compound  symmetry  theory  result
rhombohedral Co2AuSi4  R-3m  DFT (r2SCAN)  real part of the dielectric function at 633 nm -1.0; imaginary part of the relative permittivity at 633 nm 12
hexagonal TiNb2AlB8  P6/mmm  DFT (r2SCAN)  shortest B–B distance 1.75 angstrom; shortest Ti–B bond length 2.37 angstrom; shortest Al–B bond length 2.38 angstrom; shortest Nb–B bond length 2.43 angstrom
tetragonal Co6AlGe  P4/mmm  DFT (r2SCAN)  real part of the dielectric function at 633 nm -4.3; imaginary part of the relative permittivity at 633 nm 16
cubic RhZn3  Pm-3m  DFT (r2SCAN)  imaginary part of the interband dielectric function at 0.5 eV 39; imaginary part of the interband dielectric function at 0.75 eV 25; imaginary part of the interband dielectric function at 1 eV 25; imaginary part of the interband dielectric function at 1.25 eV 12; imaginary part of the interband dielectric function at 1.5 eV 8.3; imaginary part of the interband dielectric function at 2 eV 5.7
monoclinic PtCu3Au  C2/c  DFT (r2SCAN)  real part of the dielectric function at 633 nm -9.5; imaginary part of the relative permittivity at 633 nm 18
monoclinic Tl3Bi2PuSe6  C2/m  r2SCAN+rVV10  ΔH_f -0.80 eV/atom
krautite MnHAsO4·H2O  -  r2SCAN+U+rVV10  mean atomic volume 10.5 Å^3/atom
orthorhombic ScTa2Ru  Immm  DFT (r2SCAN)  imaginary part of the interband dielectric function at 0.5 eV 38; imaginary part of the interband dielectric function at 0.75 eV 30; imaginary part of the interband dielectric function at 1 eV 32; imaginary part of the interband dielectric function at 1.25 eV 28; imaginary part of the interband dielectric function at 1.5 eV 23; imaginary part of the interband dielectric function at 2 eV 29
rhombohedral GeV(BO3)2  R-3  r2SCAN+U  main component V_zz of the EFG tensor at O -9.03 ×10²¹ V/m²; asymmetry parameter η of the O EFG tensor 0.79; absolute value of the nuclear quadrupole coupling constant of oxygen 5.59 MHz; maximum oxygen nuclear quadrupole resonance (NQR) frequency 1.53 MHz
monoclinic Li4MnSi2O7  Cc  r2SCAN+U  Mn local moment 4.04 μ_B
monoclinic Sr2FeTaO6  P21/c  r2SCAN+U  average volume of strontium atoms by Bader partitioning 15.8 Å3; average volume of iron atoms by Bader partitioning 7.4 Å3; average volume of tantalum atoms by Bader partitioning 8.8 Å3; average volume of oxygen atoms by Bader partitioning 12.9 Å3
tetragonal MnTaMoO6  P42nm  r2SCAN+U  modulus of the Mn atomic spin moment with SO coupling 4.08 μ_B; modulus of the Mo atomic spin moment with SO coupling 0.61 μ_B
MgPd4Al3  P4/mmm  DFT (r2SCAN)  mean atomic volume 14.5 Å^3/atom
orthorhombic ScZrZn4  Immm  DFT (r2SCAN)  density of states at the Fermi energy 0.65 per eV per atom
tetragonal Pd12Sn3As  P4/mmm  DFT (r2SCAN)  optical reflectivity R at 450 nm 65 %; optical reflectivity R at 550 nm 67 %; optical reflectivity R at 633 nm 66 %; optical reflectivity R at 650 nm 66 %
rhombohedral Hf3TaFe8  R3m  DFT (r2SCAN)  DOS at E_F with SOC 0.49 per eV per atom; spin-orbit-corrected cohesive energy E_coh 5.41 eV/atom
monoclinic La2Os2Ge2C  C2/m  DFT (r2SCAN)  volume-normalised absorption cross-section of a small spherical particle in water over 400–700 nm 12 μm²/μm³; volume-normalised absorption cross-section of a small spherical particle in water over 700–1350 nm 5.6 μm²/μm³
monoclinic Li3Sc2USe6  C2/m  DFT (r2SCAN)  ΔH_f -1.73 eV/atom
monoclinic Co3Ni4Ir2  C2/m  DFT (r2SCAN)  Ir local moment 0.88 μ_B
tetragonal Na6PbO5  I4mm  r2SCAN + spin-orbit coupling  valence-band spin splitting 0.00 meV; spin-splitting energy ΔE (CB) 0.00 meV
NaOsCl6  R-3  r2SCAN+rVV10  energy above the ground-state hull 15 meV per atom; cohesive energy (E_coh) 3.25 eV/atom; crystal density 3.65 g cm⁻³; formation energy with SOC -1.047 eV/atom
cubic Au4SnSb3  Pm-3m  DFT (r2SCAN)  position of the reflectivity dip 690 nm; reflectance at the dip 78 %
cubic Rb2KCrF6  Fm-3m  r2SCAN+U  per-atom electron population of the occupied F(2p) states 5.7; normalized first moment of the occupied F 2p projected density of states about the VBM -3.43 eV
monoclinic K5Pb2F13  C2/m  DFT (r2SCAN)  m_e* (DOS) 1.1 m_e; conduction-band effective DOS at 300 K 3e+19 cm^-3; CB1–CB2 separation 0.86 eV; hole effective mass 20 m_e; valence band DOS mass 22 m_e; effective valence band density of states (300 K) 2.5e+21 cm^-3
rhombohedral NbHTeSe  R3m  r2SCAN+rVV10  average volume of niobium atoms by Bader partitioning 12.6 Å3; average volume of hydrogen atoms by Bader partitioning 4.8 Å3; average volume of tellurium atoms by Bader partitioning 30.5 Å3; average volume of selenium atoms by Bader partitioning 27.0 Å3
AuInSe2  C2  r2SCAN+rVV10  E(VB) − E(VB−1) 0.35 eV
hexagonal TmRe2  P63/mmc  DFT (r2SCAN)  C11 327 GPa; C12 183 GPa; C13 164 GPa; C33 341 GPa; C44 47.3 GPa
TiCoPtGa  F-43m  DFT (r2SCAN)  ΔH_f -0.72 eV/atom
trigonal ordered K0.5Na2.5Bi  P3m1  r2SCAN+rVV10  ΔH_f -0.49 eV/atom
tetragonal ZrInBi2  P4/mmm  r2SCAN+rVV10  width of the hyperbolic frequency range 0.00 eV; average interband ε₂ between 800 and 2500 nm 41
Ti3NbIn2C2  P3m1  DFT (r2SCAN)  C11 306 GPa; C12 77.9 GPa; C13 73.2 GPa; C33 272 GPa; C44 99.5 GPa; C14 -4.1 GPa
orthorhombic BaCaCdBi2  Cmc21  r2SCAN+rVV10  ΔH_f -0.93 eV/atom